DFT results

GaN, B-vacancy pair (B_Ga–V_Ga), N↑ − N↓ equivalent to 1 μB at q = -2 and 0 μB at q = -3 | HISS + one-dimensional multiphonon theory with HSE06 coupling (remark: from an extrapolated curve; other routes probably dominate; such values missed their lab check badly, and real capture can be far faster) | direct non-radiative multiphonon capture cross-section for holes at 300 K, defect initially in charge state -3: 4.5e-24 cm²